TiSi (titanium monosilicide) [#65], (010) surface plane, 8.3 Å thick film
functional: DFT (PBEsol)
electron work function: 3.67 eV

CdClHgP [#160], freestanding sheet, layer count 1
functional: PBE+D3(BJ)
remark: doubtful: the k-mesh, or the interpolation on it, may be too coarse
electron work function: 4.08 eV

FeRh (iron rhodium), (110) thin film, with a thickness of about 10 Å
functional: DFT (LDA)
electron work function: 4.98 eV

CdCl2-type cobalt dichloride, freestanding sheet, 2-layer-thick film
functional: DFT (LDA)
electron work function: 5.82 eV

SSeSn, neutral tin monovacancy in a sheet, +2.4% in-plane biaxial strain, 36-atom supercell
functional: DFT (PBEsol)
remark: doubtful
electron work function: 4.95 eV

ScCoSi [Pnma], (010) surface, 4.0 Å film
functional: DFT (PBE)
electron work function: 3.43 eV

HfSeTe [P3m1], sheet, 3 layers
functional: vdW-DF-cx
remark: doubtful
electron work function: 4.98 eV

platinum palladium silicide (PtPdSi2) [#31], (010) surface plane, 11.1 Å thick film
functional: DFT (PBE)
electron work function: 4.83 eV

HfTiSi2 [R-3m], (11-20) surface, 5.7 Å film
functional: DFT (PBE)
electron work function: 4.44 eV

BiGeInTe4, lead replacing bismuth in a sheet, +1% in-plane biaxial strain, 1 in 4 substituted
functional: DFT (PBE)
remark: doubtful
electron work function: 5.09 eV

MgCdZn2O4 [Amm2], (010) surface, 11.8 Å film
functional: DFT (r2SCAN)
electron work function: 5.43 eV

molybdenum rhenium sulfide (MoReS4) [#8], freestanding sheet, 2-layer-thick film
functional: PBE+D3(BJ)
electron work function: 4.39 eV

hafnium niobium sulfide (Hf3NbS8), freestanding sheet
functional: DFT (PBE)
electron work function: 6.01 eV

HfTe2 [P-3m1], sheet, 2 layers
functional: PBE+D3(BJ)
electron work function: 4.75 eV

LaCuSb2 [P4/nmm], (100) surface, 4.4 Å film
functional: PBE+D3
electron work function: 4.13 eV

Fe4Ni intermetallic [#12], (100) surface plane, 11.5 Å thick film
functional: revPBE
electron work function: 3.63 eV

BC15, freestanding sheet, dopants far apart
functional: DFT (PBEsol)
electron work function: 5.22 eV

niobium chromium germanide (NbCrGe) [#189], (10-10) surface plane, 17.4 Å thick film
functional: revPBE
remark: doubtful
electron work function: 3.89 eV

FeTi2S2Se2 [C2/m], (001) surface, 10.5 Å film
functional: DFT (PBEsol)
remark: doubtful
electron work function: 4.82 eV

tantalum tungsten selenide (TaWSe4) [#12], freestanding sheet, layer count 1
functional: DFT (PBE)
electron work function: 5.25 eV

niobium tungsten sulfide (NbWS4) [#8], freestanding sheet, layer count 1
functional: DFT (LDA)
electron work function: 6.17 eV

TiS, (10-10) film, about 8 Å thick
functional: hybrid DFT (HSE06)
remark: doubtful: this k-mesh is coarse for a metal
electron work function: 3.78 eV

MnFePdSi, (110) film, about 8 Å thick, with Cu for the outermost Fe
functional: DFT (PBEsol)
electron work function: 4.71 eV

L12 AgPt3 [#221], (111) surface plane, 4.5 Å thick film
functional: r2SCAN+rVV10
electron work function: 5.36 eV

hafnium niobium nitride (Hf5NbN6) [#12], (100) surface plane, 14.2 Å thick film
functional: DFT (PBE)
electron work function: 3.11 eV

Mg2AuCd [Fm-3m], (110) surface, 9.4 Å film
functional: PBE+D3(BJ)
electron work function: 4.05 eV

rutile molybdenum(IV) oxide [#136], (001) surface plane, 8.0 Å thick film
functional: DFT (PBE)
electron work function: 4.03 eV
experimental value: MoO2 (P21/c): work function 5.9 eV (photoemission spectroscopy)

tantalum vanadium carbide (Ta3V2C5) [#71], (001) surface plane, 23.0 Å thick film
functional: DFT (PBEsol)
electron work function: 4.20 eV

CuAu-type BiNa, (110) surface plane, 12.0 Å thick film
functional: DFT (PBE)
electron work function: 3.24 eV

Pt3Se4Te2 [#156], freestanding sheet, layer count 1
functional: DFT (PBE)
remark: doubtful
electron work function: 5.09 eV

ordered Ga0.5Al0.5N [#166], (11-20) surface plane, 4.4 Å thick film
functional: DFT (LDA)
electron work function: 4.73 eV

ThBiSe [P4/nmm], (001) surface, 8.7 Å film
functional: DFT (PBEsol)
electron work function: 3.28 eV